Computed values

formula; system; functional; remark; result
(0001)-oriented β-Si3N4 with 6.0 NH2 and 6.0 NH surface species per nm²; band of the N-H stretch of hydrogen-bonded NH bonded to two Si (one mode per cell) at the reacting site after the step Ru(dmbd)(CO)3 → Ru(dmbd)(CO)2* + CO (dmbd = 2,3-dimethylbutadiene), 1.5 nm² cell; rev-vdW-DF2; the product may have lower forms; avg. bond length (stretching bonds) 1.022 angstrom
alpha-cristobalite SiO2 (101) surface carrying 4.9 × 10¹⁴ single silanols/cm²; band of the O-H stretch of OH bonded to Si (one mode per cell) at the reacting site after the step O-SiMe3* + MoO2Cl2 → O-MoO2Cl* + SiMe3Cl (earlier: SiMe3(NMe2) binds at O-H and loses NMe2 as HNMe2), 1.6 nm² cell; r2SCAN+rVV10; the product may have lower forms; "avg. bond length (stretching bonds) 0.960 angstrom; Cartesian interatomic force constant along the bond 50.4 eV/Å²"
bare (0001)-oriented Ru; band of the symmetric C-H stretch of CH3 bonded to C (2 modes per cell) at the reacting site after the step ZnEt* → Zn* + Et* (earlier: ZnEt2 dissociates at its bond to Et), 1.0 nm² cell; DFT-PBEsol; the product may have lower forms; avg. bond length (stretching bonds) 1.106 angstrom
amorphous InGaZnO4 with 6.9 OH per nm²; band of the O-H stretch of weakly hydrogen-bonded OH bonded to Ga (one mode per cell) at the reacting site before the step O-H* + HfCl4 → O-HfCl3* + HCl, 1.2 nm² cell; r2SCAN+rVV10; one small patch, and a learned potential made the glass; "avg. bond length (stretching bonds) 0.969 angstrom; Cartesian interatomic force constant along the bond 47.1 eV/Å²; H···O hydrogen-bond length 2.21 angstrom"
hydroxylated monoclinic HfO2(-111), with 2.3 terminal OH and 2.3 bridging OH per nm²; "band of the antisymmetric Hf-O stretch of O bonded to three Hf and W (mixed with the Hf-F stretch of F bonded to Hf and W; one mode per cell) at the reacting site after the step O-H* + WF6 → O-WF5* + HF, 1.3 nm² cell"; r2SCAN+rVV10; "other bonds also changed, which the equation doesn't show; the product may have lower forms"; "avg. bond length (stretching bonds) 2.284 angstrom; Cartesian interatomic force constant along the bond 0.9 eV/Å²; contribution of the assigned motion to the band 68 %"
(2×1) Si(001) with H termination everywhere else; band of the antisymmetric Ge-H stretch of GeH3 bonded to Ge (2 modes per cell) at the reacting site after the step Ge2H6(g) → Ge2H5* + H* (at the two atoms of one dimer (bare Ge and bare Ge)), 2.4 nm² cell; DFT-PBEsol; the product may have lower forms; avg. bond length (stretching bonds) 1.536 angstrom
AlN(10-10), with one OH on each top Al and one H on each top N; "band of the antisymmetric C-H stretch of CH3 bonded to N (the higher in wavenumber of 2 such; 5 modes per cell) at the reacting site after the step O-H* + Hf(NMe2)4 → O-Hf(NMe2)3* + HNMe2, 0.9 nm² cell"; rev-vdW-DF2; the product may have lower forms; avg. bond length (stretching bonds) 1.104 angstrom